tetragonal Cu2AsS4 (space group I-42m, tetragonal) by r2SCAN → magnetic moment at the Cu site 0.14 μB, magnetic moment at the S site 0.06 μB
tetragonal intermetallic MgFeRh2 (space group P4/mmm, tetragonal) by r2SCAN → magnetic moment at the Mg site -0.04 μB, magnetic moment at the Fe site 3.43 μB, magnetic moment at the Rh site 0.68 μB
tetragonal intermetallic FeRh4ZnGa2 (space group P4/mmm, tetragonal) by r2SCAN → magnetic moment at the Fe site 3.41 μB, magnetic moment at the Rh site 0.34 μB
monoclinic rubidium barium protactinium sulfide Rb2BaPaS4 (space group P2/m, monoclinic) by r2SCAN+rVV10 → magnetic moment at the Pa site 0.93 μB
trigonal thallium silver plutonium bromide TlAgPuBr6 (space group P-31c, trigonal) by r2SCAN+rVV10 → magnetic moment at the Pu site 4.07 μB, magnetic moment at the Br site -0.04 μB
orthorhombic potassium indium molybdenum fluoride K2InMoF6 (space group Pmmn, orthorhombic) by r2SCAN+U → magnetic moment at the Mo site 1.69 μB
tetragonal intermetallic SrY2In2 (space group P4/mbm, tetragonal) by r2SCAN → magnetic moment at the Y site 0.14 μB
monoclinic lithium lead titanium fluoride LiPbTiF6 (space group Cc, monoclinic) by r2SCAN+U → magnetic moment at the Ti site 0.71 μB